Compound & Space group & Case & Method & Result \\
\hline
Mn$_3$P$_2$ (manganese(II) phosphide) & P-3m1 & - & DFT (r2SCAN) & highest magnetic moment on any atom 4.12 μB; volume magnetization μ$_{0M}$ 0.00 T; magnitude of the spin polarisation P at the Fermi energy 0.00 %; energy of the lowest non-ferromagnetic order relative to the ferromagnetic state -267 meV per magnetic atom \\
BRhSc & Pmma & - & DFT (r2SCAN) & theoretical band gap 0.00 eV \\
InO$_5$RhTi & P2$_1$/c & - & DFT (r2SCAN) & V/N 11.3 Å³/atom \\
Co$_2$O$_7$Rb$_6$ & P2$_1$/c & (10-2)-oriented surface & DFT (r2SCAN) & specific surface energy 0.30 J m⁻² \\